Q: What does PET-OMAD-S (machine-learned potential) give for orthorhombic Cd4SSe2Te (space group Amm2, no. 38)?
A: The G_VRH is 14.19 GPa, the VRH Young's modulus is 38.86 GPa, the Hill-averaged Poisson ratio is 0.369, the longitudinal sound velocity v_l (polycrystalline) is 3.508 km s⁻¹, the v_t (polycrystal) is 1.599 km s⁻¹ and the Debye temperature from elastic constants is 175.3 K.

Task: estimate the PET-OMat-S (machine-learned potential) result for hexagonal HfZrVN3 (space group P6_3mc, no. 186).
Answer: G_VRH 117.2 GPa, VRH Young's modulus 306.6 GPa, elastic tensor component C11 449.6 GPa, elastic tensor component C12 152.4 GPa, elastic tensor component C13 169.1 GPa and elastic tensor component C33 523.4 GPa